DFT results

crystal & system & functional & remark & result \\
\hline
gas-phase reaction SiH$_{3}$N(CH$_{3}$)$_{2}$ + CH$_{3}$CH$_{2}$OH → SiH$_{2}$(N(CH$_{3}$)$_{2}$)(OCH$_{2}$CH$_{3}$) + H$_{2}$ & - & ωB97X-D3(BJ) & - & singlet TS entropy relative to isolated reactants (T = 298 K, p = 1 bar) -176.9 J/(mol K); vibrational zero-point component of Δ‡H on the singlet PES referenced to the separated reactants -3.1 kJ mol⁻¹ \\
formation of Mo(SiH$_{2}$ClO)Cl$_{4}$ from MoOCl$_{3}$ and SiH$_{2}$Cl$_{2}$ via gas-phase addition & - & ωB97X-D3(BJ) & - & entropy of activation at 298 K and 1 bar (doublet pathway, from separated reactants) -190.3 J/(mol K); ΔE$_{ZPE}$ (doublet TS minus separated reactants) 4.1 kJ mol⁻¹ \\
gas-phase proton-transfer reaction MoCl$_{3}$I$_{2}$ + HI → MoCl$_{2}$I$_{3}$ + HCl & - & ωB97X-D3(BJ) & - & entropy of activation at 298 K and 1 bar (doublet pathway, from separated reactants) -155.6 J/(mol K); ΔE$_{ZPE}$ (doublet TS minus separated reactants) -2.1 kJ mol⁻¹ \\
the gas-phase reaction InMe2(StBu) → InMe2(SH) + Me2C=CH2 & - & PBE0-D3(BJ) & not checked against measurements & entropy of activation at 298 K and 1 bar (one step) 42 J/(mol K) \\
the gas-phase protolysis BBr2OCH3 + CH3OH → BBr(OCH3)2 + HBr & - & ωB97X-D3(BJ) & - & singlet TS entropy relative to isolated reactants (T = 298 K, p = 1 bar) -173.7 J/(mol K); vibrational zero-point component of Δ‡H on the singlet PES referenced to the separated reactants -0.2 kJ mol⁻¹ \\
vapor-phase conversion of WO(C$_{2}$H$_{5}$)F$_{3}$ and Zn(C$_{2}$H$_{5}$)$_{2}$ into WO(C$_{2}$H$_{5}$)$_{2}$F$_{2}$ and Zn(C$_{2}$H$_{5}$)F by exchange of ligands & - & ωB97X-D3(BJ) & - & singlet TS entropy relative to isolated reactants (T = 298 K, p = 1 bar) -197.3 J/(mol K); vibrational zero-point component of Δ‡H on the singlet PES referenced to the separated reactants 3.7 kJ mol⁻¹ \\
the gas-phase abstraction WH2Cp2 + O → WHCp2 + OH & - & ωB97X-D3(BJ) & - & entropy change from separated reactants to the triplet-path TS at 298 K and 1 bar -97.3 J/(mol K); zero-point vibrational energy (ZPVE) contribution to the enthalpy of activation from the isolated reactants on the triplet surface -5.9 kJ mol⁻¹ \\
the gas-phase protolysis SiH(N(CH3)2)3 + HI → SiI(N(CH3)2)3 + H2 & - & ωB97X-D3(BJ) & - & singlet TS entropy relative to isolated reactants (T = 298 K, p = 1 bar) -156.2 J/(mol K); vibrational zero-point component of Δ‡H on the singlet PES referenced to the separated reactants 11.2 kJ mol⁻¹ \\
the gas-phase protolysis Ga(CH3)2F + HF → Ga(CH3)F2 + CH4 & - & ωB97X-D3(BJ) & - & singlet TS entropy relative to isolated reactants (T = 298 K, p = 1 bar) -142.7 J/(mol K); vibrational zero-point component of Δ‡H on the singlet PES referenced to the separated reactants -0.4 kJ mol⁻¹ \\
formation of OsO$_{3}$(CH$_{3}$O)(OH) from OsO$_{4}$ and CH$_{3}$OH via gas-phase addition & - & ωB97X-D3(BJ) & - & singlet TS entropy relative to isolated reactants (T = 298 K, p = 1 bar) -149.7 J/(mol K); vibrational zero-point component of Δ‡H on the singlet PES referenced to the separated reactants -4.1 kJ mol⁻¹ \\
gas-phase oxidative addition Ir(hfac)(CO) + N2H4 → Ir(hfac)(NH2)2(CO) & hfac: hexafluoroacetylacetonate & ωB97X-D3(BJ) & spin-contaminated & singlet TS entropy relative to isolated reactants (T = 298 K, p = 1 bar) -170.2 J/(mol K); vibrational zero-point component of Δ‡H on the singlet PES referenced to the separated reactants -4.6 kJ mol⁻¹ \\
gas-phase proton-transfer reaction GeCl$_{3}$I + HI → GeCl$_{2}$I$_{2}$ + HCl & - & ωB97X-D3(BJ) & - & singlet TS entropy relative to isolated reactants (T = 298 K, p = 1 bar) -140.1 J/(mol K); vibrational zero-point component of Δ‡H on the singlet PES referenced to the separated reactants -1.7 kJ mol⁻¹ \\
vapor-phase conversion of TaF$_{5}$ and GeH$_{4}$ into TaHF$_{4}$ and GeH$_{3}$F by exchange of ligands & - & ωB97X-D3(BJ) & - & singlet TS entropy relative to isolated reactants (T = 298 K, p = 1 bar) -130.0 J/(mol K); vibrational zero-point component of Δ‡H on the singlet PES referenced to the separated reactants 5.8 kJ mol⁻¹ \\
Ga(CH$_{3}$CH)(C$_{2}$H$_{5}$)$_{2}$ + CH$_{4}$ abstraction channel of the gas-phase Ga(C$_{2}$H$_{5}$)$_{3}$ + CH$_{3}$ reaction & - & ωB97X-D3(BJ) & - & entropy of activation at 298 K and 1 bar (doublet pathway, from separated reactants) -121.6 J/(mol K); ΔE$_{ZPE}$ (doublet TS minus separated reactants) -2.7 kJ mol⁻¹ \\
ZrF$_{3}$ + SiCl$_{3}$F abstraction channel of the gas-phase ZrF$_{4}$ + SiCl$_{3}$ reaction & - & ωB97X-D3(BJ) & - & entropy of activation at 298 K and 1 bar (doublet pathway, from separated reactants) -166.0 J/(mol K); ΔE$_{ZPE}$ (doublet TS minus separated reactants) 2.1 kJ mol⁻¹ \\
protolytic ligand substitution of RhCl3(g) with (CH3)2NNH2(g) that produces Rh(CH3N(CH3)NH)Cl2(g) and releases HCl(g) & - & ωB97X-D3(BJ) & a ground state's spin is unsure & singlet TS entropy relative to isolated reactants (T = 298 K, p = 1 bar) -194.7 J/(mol K); vibrational zero-point component of Δ‡H on the singlet PES referenced to the separated reactants -4.6 kJ mol⁻¹ \\
gas-phase reaction Ru(C2H5)Cp(CO)2 + Si(OH)3(Si(OH)3) → Ru(Si(OH)3)Cp(CO)2 + Si(OH)3(CH2CH3) & second reactant: a molecular model of an oxygen vacancy, which is an Si-Si bond; surface modeled: silica & ωB97X-D3(BJ) & - & singlet TS entropy relative to isolated reactants (T = 298 K, p = 1 bar) -227.2 J/(mol K); vibrational zero-point component of Δ‡H on the singlet PES referenced to the separated reactants 4.3 kJ mol⁻¹ \\
gas-phase proton-transfer reaction Rh(CH$_{2}$CHCH$_{2}$)(CO)$_{2}$ + CH$_{3}$SH → Rh(CH$_{3}$S)(CO)$_{2}$ + CH$_{3}$CHCH$_{2}$ & - & ωB97X-D3(BJ) & - & singlet TS entropy relative to isolated reactants (T = 298 K, p = 1 bar) -170.9 J/(mol K); vibrational zero-point component of Δ‡H on the singlet PES referenced to the separated reactants -2.7 kJ mol⁻¹ \\
vapor-phase conversion of TaH$_{3}$(CH$_{3}$O)$_{2}$ and SiH$_{4}$ into TaH$_{4}$(CH$_{3}$O) and SiH$_{3}$OCH$_{3}$ by exchange of ligands & - & ωB97X-D3(BJ) & - & singlet TS entropy relative to isolated reactants (T = 298 K, p = 1 bar) -159.5 J/(mol K); vibrational zero-point component of Δ‡H on the singlet PES referenced to the separated reactants 11.7 kJ mol⁻¹ \\
gas-phase protolysis WH2Cp2 + H2O2 → WH(OOH)Cp2 + H2 & - & ωB97X-D3(BJ) & - & singlet TS entropy relative to isolated reactants (T = 298 K, p = 1 bar) -146.6 J/(mol K); vibrational zero-point component of Δ‡H on the singlet PES referenced to the separated reactants -12.6 kJ mol⁻¹ \\
gas-phase protolysis Rh(CH2CHCH2)3 + CH3C(O)OH → Rh(CH2CHCH2)2(CH3C(O)O) + CH3CHCH2 & - & ωB97X-D3(BJ) & - & singlet TS entropy relative to isolated reactants (T = 298 K, p = 1 bar) -176.5 J/(mol K); vibrational zero-point component of Δ‡H on the singlet PES referenced to the separated reactants -8.7 kJ mol⁻¹ \\
gas-phase addition Mo((CH3)3CN)2Cl2 + SiH4 → MoH(SiH3NC(CH3)3)((CH3)3CN)Cl2 & - & ωB97X-D3(BJ) & - & singlet TS entropy relative to isolated reactants (T = 298 K, p = 1 bar) -169.3 J/(mol K); vibrational zero-point component of Δ‡H on the singlet PES referenced to the separated reactants 11.3 kJ mol⁻¹ \\